MgB2O4 (magnesium metaborate) [C2/c]; r2SCAN meta-GGA; splitting of the top two valence bands 0.17 eV
BaIr2AsP [I4mm]; HSE06 hybrid DFT; calculated VBM–CBM gap 0.00 eV
VNi4Ir [C2/m]; r2SCAN meta-GGA; ΔEf -0.16 eV/atom
Ti2Co2Au [P4/mbm]; r2SCAN meta-GGA; worst-axis resistivity scaling figure of merit ρ0 × λ 21.1 ×10⁻¹⁶ Ω m²